{"compound": "η2-AlCu", "system": "+4.5% uniaxial strain along [001]", "method": "EAM (force field)", "energy relative to the unstrained cell [meV/atom]": 10.30, "uniaxial stress, positive in tension [GPa]": 5.495}
{"compound": "Hf2ZrSe5Te", "space_group": "Cm", "method": "optB88-vdW", "volume [Å³ per atom]": 26.8}
{"compound": "hexagonal TaSiC₂", "space_group": "P6₃mc", "method": "AM05", "density of states within about 0.2 eV of the Fermi level [states/eV per atom]": 0.342}
{"compound": "Heusler ScAg₂In", "method": "PBE", "formation energy [eV per atom]": -0.31}
{"compound": "monoclinic Pb₂SiN₂Cl₂", "space_group": "C2/m", "system": "at 2 GPa", "method": "HSE06@PBE", "calculated band gap [eV]": 3.07}
{"compound": "tetragonal Ba₂TiSnO₆", "space_group": "P4/mmm", "system": "-0.75% uniaxial strain along [100]", "method": "rigid-ion Morse (force field)", "energy relative to the unstrained cell [meV/atom]": 0.432, "uniaxial stress, positive in tension [GPa]": -1.381}
{"compound": "Mg3Al2O6", "space_group": "R3m", "system": "-0.8% biaxial strain in the (0001) plane", "method": "rigid-ion Morse (force field)", "energy relative to the unstrained cell [meV/atom]": 1.345, "mean in-plane stress, positive in tension [GPa]": -2.599}
{"compound": "hexagonal Sc₂GaAlO₆", "space_group": "P6̄m2", "system": "-0.75% uniaxial strain along [1-100]", "method": "B3LYP", "calculated smallest direct gap [eV]": 5.516}